Simulation summary

| compound | symmetry | case | theory | remark | result |
|---|---|---|---|---|---|
| RbPO₃ | P2₁/c, No. 14 | conduction-band electrons | HSE06+SOC | - | Seebeck coefficient α for a doping density of 1e+18/cm³ at 600 K -489 μV K⁻¹; Seebeck coefficient α for a doping density of 1e+19/cm³ at 600 K -294 μV K⁻¹; Seebeck coefficient α for a doping density of 1e+20/cm³ at 600 K -121 μV K⁻¹ |
| BeP₂ | C2/c, No. 15 | conduction-band electrons | r²SCAN+SOC | The undoped crystal's own electrons and holes change the coefficient by 10 μV/K or more up to 10¹⁸ per cm³ at 900 K, and the second set's often at heavier doping and lower temperature too. Those values hang on the gap, and on giving electrons and holes the same relaxation time. r2SCAN usually makes a gap too narrow. HSE06 gives these bands a gap of 1.53 eV | Seebeck coefficient α for a doping density of 1e+18/cm³ at 600 K -631 μV K⁻¹; Seebeck coefficient α for a doping density of 1e+19/cm³ at 600 K -434 μV K⁻¹; Seebeck coefficient α for a doping density of 1e+20/cm³ at 600 K -242 μV K⁻¹; Seebeck coefficient α for a doping density of 1e+21/cm³ at 600 K -95 μV K⁻¹ |
| ordered Hg₀.₂₅Cd₀.₇₅Te | P4̄m2, No. 115 | conduction-band electrons | r²SCAN+SOC | The undoped crystal's own electrons and holes change the coefficient by 10 μV/K or more up to 10¹⁸ per cm³ at 900 K, and the second set's often at heavier doping and lower temperature too. Those values hang on the gap, and on giving electrons and holes the same relaxation time. r2SCAN usually makes a gap too narrow. HSE06 gives these bands a gap of 0.84 eV | Seebeck coefficient α for a doping density of 1e+18/cm³ at 600 K -237 μV K⁻¹; Seebeck coefficient α for a doping density of 1e+19/cm³ at 600 K -96 μV K⁻¹ |
| tetragonal SnO | - | conduction-band electrons | HSE06+SOC | - | Seebeck coefficient α for a doping density of 1e+18/cm³ at 600 K -206 μV K⁻¹; Seebeck coefficient α for a doping density of 1e+19/cm³ at 600 K -251 μV K⁻¹; Seebeck coefficient α for a doping density of 1e+20/cm³ at 600 K -117 μV K⁻¹ |
| GeTa2O6 | Cc | electrons | r²SCAN+SOC | - | Seebeck coefficient α for a doping density of 1e+18/cm³ at 600 K -759 μV K⁻¹; Seebeck coefficient α for a doping density of 1e+19/cm³ at 600 K -561 μV K⁻¹; Seebeck coefficient α for a doping density of 1e+20/cm³ at 600 K -362 μV K⁻¹; Seebeck coefficient α for a doping density of 1e+21/cm³ at 600 K -165 μV K⁻¹ |
| LiSrBS3 | Pnma | electrons | HSE06+SOC | - | Seebeck coefficient α for a doping density of 1e+18/cm³ at 600 K -616 μV K⁻¹; Seebeck coefficient α for a doping density of 1e+19/cm³ at 600 K -419 μV K⁻¹; Seebeck coefficient α for a doping density of 1e+20/cm³ at 600 K -231 μV K⁻¹; Seebeck coefficient α for a doping density of 1e+21/cm³ at 600 K -94 μV K⁻¹ |
| TbSF | P4/nmm, No. 129 | conduction-band electrons | HSE | - | Seebeck coefficient α for a doping density of 1e+18/cm³ at 600 K -469 μV K⁻¹; Seebeck coefficient α for a doping density of 1e+19/cm³ at 600 K -274 μV K⁻¹; Seebeck coefficient α for a doping density of 1e+20/cm³ at 600 K -106 μV K⁻¹ |
| Ba2AlTaO6 | Fm-3m | holes | HSE06+SOC | - | Seebeck coefficient α for a doping density of 1e+18/cm³ at 600 K 817 μV K⁻¹; Seebeck coefficient α for a doping density of 1e+19/cm³ at 600 K 619 μV K⁻¹; Seebeck coefficient α for a doping density of 1e+20/cm³ at 600 K 421 μV K⁻¹; Seebeck coefficient α for a doping density of 1e+21/cm³ at 600 K 226 μV K⁻¹ |
| C15 Laves phase Pd₂Ba | - | conduction-band electrons | r²SCAN+SOC | The undoped crystal's own electrons and holes change the coefficient by 10 μV/K or more up to 10²¹ per cm³ at 300 K, up to 10²¹ at 600 K and up to 10²¹ at 900 K, and the second set's often at heavier doping and lower temperature too. Those values hang on the overlap, and on giving electrons and holes the same relaxation time. HSE06 gives these bands no gap | Seebeck coefficient α for a doping density of 1e+18/cm³ at 600 K -43 μV K⁻¹; Seebeck coefficient α for a doping density of 1e+19/cm³ at 600 K -43 μV K⁻¹; Seebeck coefficient α for a doping density of 1e+20/cm³ at 600 K -45 μV K⁻¹; Seebeck coefficient α for a doping density of 1e+21/cm³ at 600 K -55 μV K⁻¹ |
| Ag6SiO4(SeO4) | I41/amd | electrons | HSE06+SOC | - | Seebeck coefficient α for a doping density of 1e+18/cm³ at 600 K -513 μV K⁻¹; Seebeck coefficient α for a doping density of 1e+19/cm³ at 600 K -318 μV K⁻¹; Seebeck coefficient α for a doping density of 1e+20/cm³ at 600 K -138 μV K⁻¹ |
| SnPdSe₄ | C2/m, No. 12 | conduction-band electrons | r²SCAN+SOC | The undoped crystal's own electrons and holes change the coefficient by 10 μV/K or more up to 10¹⁹ per cm³ at 300 K, up to 10²⁰ at 600 K and up to 10²⁰ at 900 K, and the second set's often at heavier doping and lower temperature too. Those values hang on the gap, and on giving electrons and holes the same relaxation time. r2SCAN usually makes a gap too narrow. HSE06 gives these bands a gap of 0.32 eV | Seebeck coefficient α for a doping density of 1e+18/cm³ at 600 K -24 μV K⁻¹; Seebeck coefficient α for a doping density of 1e+19/cm³ at 600 K -73 μV K⁻¹; Seebeck coefficient α for a doping density of 1e+20/cm³ at 600 K -245 μV K⁻¹; Seebeck coefficient α for a doping density of 1e+21/cm³ at 600 K -132 μV K⁻¹ |
| GeF₃ | Fm3̄m, No. 225 | conduction-band electrons | HSE06+SOC | - | Seebeck coefficient α for a doping density of 1e+18/cm³ at 600 K -618 μV K⁻¹; Seebeck coefficient α for a doping density of 1e+19/cm³ at 600 K -420 μV K⁻¹; Seebeck coefficient α for a doping density of 1e+20/cm³ at 600 K -228 μV K⁻¹; Seebeck coefficient α for a doping density of 1e+21/cm³ at 600 K -77 μV K⁻¹ |
| BeHg₃Te₄ | P4̄3m, No. 215 | conduction-band electrons | r²SCAN+SOC | The undoped crystal's own electrons and holes change the coefficient by 10 μV/K or more up to 10¹⁸ per cm³ at 600 K and up to 10¹⁸ at 900 K, and the second set's often at heavier doping and lower temperature too. Those values hang on the gap, and on giving electrons and holes the same relaxation time. r2SCAN usually makes a gap too narrow. HSE06 gives these bands a gap of 0.63 eV | Seebeck coefficient α for a doping density of 1e+18/cm³ at 600 K -189 μV K⁻¹; Seebeck coefficient α for a doping density of 1e+19/cm³ at 600 K -88 μV K⁻¹ |
| Sr₃SbBO₃ | P6₃/mmc, No. 194 | hole carriers | r²SCAN+SOC | - | Seebeck coefficient α for a doping density of 1e+18/cm³ at 600 K 748 μV K⁻¹; Seebeck coefficient α for a doping density of 1e+19/cm³ at 600 K 551 μV K⁻¹; Seebeck coefficient α for a doping density of 1e+20/cm³ at 600 K 357 μV K⁻¹; Seebeck coefficient α for a doping density of 1e+21/cm³ at 600 K 184 μV K⁻¹ |
| RhCuO₂ | P6₃/mmc, No. 194 | hole carriers | r²SCAN+SOC | The undoped crystal's own electrons and holes change the coefficient by 10 μV/K or more up to 10¹⁹ per cm³ at 900 K, and the second set's often at heavier doping and lower temperature too. Those values, of which some even have their sign reversed, hang on the gap, and on giving electrons and holes the same relaxation time. r2SCAN usually makes a gap too narrow. HSE06 gives these bands a gap of 2.25 eV | Seebeck coefficient α for a doping density of 1e+18/cm³ at 600 K 774 μV K⁻¹; Seebeck coefficient α for a doping density of 1e+19/cm³ at 600 K 583 μV K⁻¹; Seebeck coefficient α for a doping density of 1e+20/cm³ at 600 K 386 μV K⁻¹; Seebeck coefficient α for a doping density of 1e+21/cm³ at 600 K 196 μV K⁻¹ |
| ordered Mg₀.₅Zn₀.₅Se | Pmc2₁, No. 26 | conduction-band electrons | HSE06+SOC | - | Seebeck coefficient α for a doping density of 1e+18/cm³ at 600 K -362 μV K⁻¹; Seebeck coefficient α for a doping density of 1e+19/cm³ at 600 K -176 μV K⁻¹; Seebeck coefficient α for a doping density of 1e+20/cm³ at 600 K -54 μV K⁻¹ |
| Cs2(N3)Br | P4/mbm | holes | HSE06+SOC | - | Seebeck coefficient α for a doping density of 1e+18/cm³ at 600 K 727 μV K⁻¹; Seebeck coefficient α for a doping density of 1e+19/cm³ at 600 K 528 μV K⁻¹; Seebeck coefficient α for a doping density of 1e+20/cm³ at 600 K 330 μV K⁻¹; Seebeck coefficient α for a doping density of 1e+21/cm³ at 600 K 138 μV K⁻¹ |
| CaMo2O7 | P21 | holes | HSE06+SOC | The holes are so heavy that they may hop rather than move in bands, which the calculation assumes | Seebeck coefficient α for a doping density of 1e+18/cm³ at 600 K 865 μV K⁻¹; Seebeck coefficient α for a doping density of 1e+19/cm³ at 600 K 667 μV K⁻¹; Seebeck coefficient α for a doping density of 1e+20/cm³ at 600 K 468 μV K⁻¹; Seebeck coefficient α for a doping density of 1e+21/cm³ at 600 K 270 μV K⁻¹ |
| Bi3CuS5 | C2/m | electrons | r²SCAN+SOC | The undoped crystal's own electrons and holes change the coefficient by 10 μV/K or more up to 10¹⁹ per cm³ at 300 K, up to 10²⁰ at 600 K and up to 10²⁰ at 900 K, and the second set's often at heavier doping and lower temperature too. Those values hang on the gap, and on giving electrons and holes the same relaxation time. r2SCAN usually makes a gap too narrow. HSE06 gives these bands a gap of 0.38 eV | Seebeck coefficient α for a doping density of 1e+18/cm³ at 600 K -13 μV K⁻¹; Seebeck coefficient α for a doping density of 1e+19/cm³ at 600 K -38 μV K⁻¹; Seebeck coefficient α for a doping density of 1e+20/cm³ at 600 K -118 μV K⁻¹; Seebeck coefficient α for a doping density of 1e+21/cm³ at 600 K -44 μV K⁻¹ |
| Rb2P3 | Fmmm | holes | r²SCAN+SOC | The undoped crystal's own electrons and holes change the coefficient by 10 μV/K or more up to 10¹⁸ per cm³ at 900 K, and the second set's often at heavier doping and lower temperature too. Those values hang on the gap, and on giving electrons and holes the same relaxation time. r2SCAN usually makes a gap too narrow. HSE06 gives these bands a gap of 1.35 eV | Seebeck coefficient α for a doping density of 1e+18/cm³ at 600 K 576 μV K⁻¹; Seebeck coefficient α for a doping density of 1e+19/cm³ at 600 K 379 μV K⁻¹; Seebeck coefficient α for a doping density of 1e+20/cm³ at 600 K 194 μV K⁻¹; Seebeck coefficient α for a doping density of 1e+21/cm³ at 600 K 65 μV K⁻¹ |
| CaZnOS | P63mc | electrons | HSE06+SOC | - | Seebeck coefficient α for a doping density of 1e+18/cm³ at 600 K -421 μV K⁻¹; Seebeck coefficient α for a doping density of 1e+19/cm³ at 600 K -230 μV K⁻¹; Seebeck coefficient α for a doping density of 1e+20/cm³ at 600 K -81 μV K⁻¹ |
| PtNa₂S₂ | Cmc2₁, No. 36 | hole carriers | r²SCAN+SOC | The undoped crystal's own electrons and holes change the coefficient by 10 μV/K or more up to 10¹⁸ per cm³ at 900 K, and the second set's often at heavier doping and lower temperature too. Those values hang on the gap, and on giving electrons and holes the same relaxation time. r2SCAN usually makes a gap too narrow. HSE06 gives these bands a gap of 2.26 eV | Seebeck coefficient α for a doping density of 1e+18/cm³ at 600 K 802 μV K⁻¹; Seebeck coefficient α for a doping density of 1e+19/cm³ at 600 K 604 μV K⁻¹; Seebeck coefficient α for a doping density of 1e+20/cm³ at 600 K 406 μV K⁻¹; Seebeck coefficient α for a doping density of 1e+21/cm³ at 600 K 209 μV K⁻¹ |
| Au₂CaF₈ | I422, No. 97 | conduction-band electrons | HSE06+SOC | - | Seebeck coefficient α for a doping density of 1e+18/cm³ at 600 K -774 μV K⁻¹; Seebeck coefficient α for a doping density of 1e+19/cm³ at 600 K -576 μV K⁻¹; Seebeck coefficient α for a doping density of 1e+20/cm³ at 600 K -378 μV K⁻¹; Seebeck coefficient α for a doping density of 1e+21/cm³ at 600 K -187 μV K⁻¹ |
| IrAsS | Pca2₁, No. 29 | hole carriers | HSE06+SOC | - | Seebeck coefficient α for a doping density of 1e+18/cm³ at 600 K 730 μV K⁻¹; Seebeck coefficient α for a doping density of 1e+19/cm³ at 600 K 531 μV K⁻¹; Seebeck coefficient α for a doping density of 1e+20/cm³ at 600 K 335 μV K⁻¹; Seebeck coefficient α for a doping density of 1e+21/cm³ at 600 K 152 μV K⁻¹ |